First-principles data

formula	case	functional	remark	quadrupole coupling C_Q of ¹⁷O [MHz]	field-gradient asymmetry η
amorphous InGaZnO4 (cooled at 270 K/ps)	O atom (bonded to 2 Ga and 1 Zn; 2.94 Å from the defect) at interstitial H (charge -1; as a hydroxyl; nearest metals Ga at 2.3 Å, Ga at 2.6 Å, In at 2.9 Å, Ga at 2.9 Å and Zn at 3.0 Å)	r2SCAN meta-GGA	such values missed their lab check; a learned potential made the glass; metals trap two of the electrons, and in HSE06 such forms are almost never as stable as charge +1; includes a lasting rearrangement of the glass	-4.09	0.70